DFT results

Calculations on a gain peak (mostly the O-H stretch of weakly hydrogen-bonded OH bonded to Si; the higher in wavenumber of 2 such) in the infrared difference spectrum (after less before, reacting groups only, field normal to the surface, 20 cm-1 line width) of the step O-SiMe3* + AlCl3 → O-AlCl2* + SiMe3Cl (earlier: SiMe3(NMe2) binds at O-H and loses NMe2 as HNMe2) on OH-terminated α-cristobalite SiO2(101) with 4.9 single Si-OH groups per nm² (lateral cell size 1.6 nm²) with r2SCAN+rVV10 (remark: not checked against measurements; the product may have lower forms) yield an infrared intensity gained (per cell, as that of one line of the same height) of 14 km/mol.
With DD-PBE0 on HSE06 geometries, we obtain for Sc on Hf's site next to interstitial Cu in monoclinic HfO2 (P21/c) (charge -1, spin 1/2, about C1 symmetry, nucleus: Sc with 7 O at 2.11 to 2.31 Å and 1 Cu at 2.58 Å, part of the defect, 2.58 Å from the atom with the most spin) (remark: transition-metal guests' couplings missed their lab check; this charge is never the stable one) an isotropic ⁴⁵Sc hyperfine coupling a of -2.05 MHz and an axial ⁴⁵Sc hyperfine coupling b (A∥ = a + 2b) of 0.40 MHz.